DFT results

| Compound | Space group | Method | Volume-normalised absorption cross-section of a small spherical particle in water over 400–700 nm [μm²/μm³] | Volume-normalised absorption cross-section of a small spherical particle in water over 700–1350 nm [μm²/μm³] |
|---|---|---|---|---|
| Sc2Ni6Al | P-3m1 | r2SCAN | 16 | 4.2 |
| monoclinic YLaCa2Se4 | P2/m | r²SCAN+rVV10 | 11 | 30 |
| Y3Ir8B6 | Fmmm | r2SCAN | 13 | 3.7 |
| hexagonal In3Zn2Sc3 | P-62m | r2SCAN | 17 | 5.1 |